## Cl3CsPd (Ibam)
r2SCAN+rVV10 results
avg. Bader charge (Cs): 0.87 e
avg. Bader charge (Pd): 0.67 e
avg. Bader charge (Cl): -0.52 e

## Sc3ZnZr2 (P4/mmm)
DFT-r2SCAN results
number of electrons in occupied 3d states per Sc atom: 1.9
DOS-weighted average of E − EF over occupied Sc 3d states: -1.16 eV
number of electrons in occupied 4d states per Zr atom: 3.3
DOS-weighted average of E − EF over occupied Zr 4d states: -1.10 eV
number of electrons in occupied 3d states per Zn atom: 9.9
DOS-weighted average of E − EF over occupied Zn 3d states: -7.22 eV

## F5MnTl2 (P4/mmm)
r2SCAN+U results
in-plane (ab) electron effective mass: 1.9 m₀
c-axis electron effective mass: 3.8 m₀

## C22H30Cl4N8Pd (P-1)
r2SCAN+rVV10 results
number of electrons in occupied 1s states per H atom: 0.7
centre of gravity of the occupied H 1s states with respect to the top of the valence band: -5.97 eV
number of electrons in occupied 3p states per Cl atom: 5.5
centre of gravity of the occupied Cl 3p states with respect to the top of the valence band: -1.89 eV

## Ag3Al4Ba2Zn (P-4m2)
DFT-r2SCAN results
Drude plasma energy ħΩ_p: 4.46 eV
root mean square (RMS) electron velocity on the Fermi surface: 5.34 ×10⁵ m/s
ρλ: 14.3 ×10⁻¹⁶ Ω m²
minimum plasma frequency: 3.74 eV
largest principal plasma frequency: 4.78 eV
ρλ product along the best axis: 11.7 ×10⁻¹⁶ Ω m²

## Br2ClRbSn (I4/mcm)
r2SCAN+rVV10 results
avg. Bader charge (Rb): 0.89 e
avg. Bader charge (Sn): 1.24 e
avg. Bader charge (Br): -0.69 e
avg. Bader charge (Cl): -0.75 e

## selenium tetrafluoride (P2_12_12_1)
DFT-HSE06 results
calculated lowest direct bandgap: 6.21 eV
calculated Eg^SOC: 6.07 eV

## CaO8Ti4 (P-1)
r2SCAN+U shifted to the HSE06 gap results
calculated offset of the absorption onset above the band gap: 0.15 eV
direct optical absorption onset E_onset at 10 μm⁻¹: 2.34 eV
direct absorption coefficient at 589 nm: 8.0 per μm
limiting efficiency of a 0.5-micrometre-thick solar cell based on the direct absorption spectrum: 23.6 %

## Ga4Pd3Sr (P4/mmm)
DFT-r2SCAN results
unscreened intraband plasma energy: 6.03 eV
lowest bare plasma energy over all polarisations: 4.00 eV
lowest plasmon energy: 12.53 eV
plasmonic quality factor −ε1/ε2 at 633 nm: 1.1
solar absorptance αs (opaque): 26 %
visible light transmittance of a 10 nm film: 31 %

## Mg3MnO4 (Pm-3m)
r2SCAN+U results
shortest Mg–O distance: 2.14 Å
shortest Mn–O distance: 2.14 Å

## Ba4I4Pd (C2/m)
r2SCAN+rVV10 results
bulk modulus B0: 14 GPa

## BaInP (P3m1)
r2SCAN+rVV10 results
mean atomic volume: 30.9 Å³/atom

## Ag3Pd6Ta (P2_1/m)
DFT-r2SCAN results
mean atomic volume: 15.9 Å³/atom

## Cs4S4Sn (P4_2/nmc)
r2SCAN+rVV10 results
centre of gravity of the occupied S 3p states with respect to the top of the valence band: -0.87 eV

## AuCa6In2 (P4_2/mnm)
DFT-r2SCAN results
shear modulus: 21.0 GPa
modulus of elasticity in tension: 51.5 GPa
transverse contraction ratio: 0.23
calculated density: 3.95 g/cm³
bulk modulus of elasticity: 31.4 GPa
A^U: 0.17

## Ag9Au2Cu (P-1)
DFT-r2SCAN results
shortest Cu–Au distance: 2.79 Å
shortest Ag–Ag distance: 2.82 Å
shortest Ag–Au distance: 2.83 Å